| crystal | space group | functional | remark | result |
|---|---|---|---|---|
| cubic Ti2WNi | Fm-3m | MS-B86bl | - | computed bandgap 0.0 eV |
| NbNi2Si2 | I4/mmm | BLYP | - | heat of formation -0.4 eV per atom |
| orthorhombic Sc3SbTe2 | Immm | OFR2 | - | N(E) within ~0.2 eV of EF 0.642 states/eV per atom |
| tetragonal BaCa2PSb | P4mm | DFT (PBEsol) | doubtful | mh* (harmonic average over directions) 1.183 m_0 |
| tetragonal TaTiSi2P2 | P4mm | DFT (PBEsol) | - | ρ 6.598 g/cc; mean nearest-neighbor separation 2.503 Å; lattice parameter a 3.376 Å; c-axis length 7.661 Å; average distance from the Ti site to its 9 nearest neighbors 2.594 Å |
| monoclinic YLuF2Cl4 | C2 | HSE06 hybrid DFT | doubtful: it includes the strain energy of another functional's geometry | E_mix (ref. LuFCl2 and YFCl2, both C2/c) 0.295 meV/atom |
| L12 TaCo3 | Pm-3m | HSE12 | without LO-TO splitting | highest phonon wavenumber at q = 0 (without LO–TO splitting) 320 1/cm |
| rhombohedral ScZn3GaS6 | R3m | HSE06 hybrid DFT | - | computed bandgap 0.7 eV |
| tetragonal NaAgC2 | P4/mmm | DFT (PBEsol) | - | conduction-band effective mass 0.34 m_0 |
| cubic La4Ni3PtBi4 | P-43m | DFT (PBEsol) | - | bulk modulus 82 GPa |
| trigonal In2B6N5P3 | P3m1 | DFT (PBEsol) | - | heat of formation -0.1 eV per atom |
| orthorhombic BeHgMnSe3 | Imm2 | PET-OMat-S (machine-learned potential) | not the ground state | polycrystalline shear modulus in the Voigt-Reuss-Hill approximation 19.58 GPa; Hill Young's modulus EH 52.31 GPa; VRH Poisson's ratio 0.336; vL (polycrystal) 3.704 km s⁻¹; transverse sound velocity vt of the polycrystalline aggregate 1.843 km s⁻¹; θD from the mean sound velocity 213.2 K |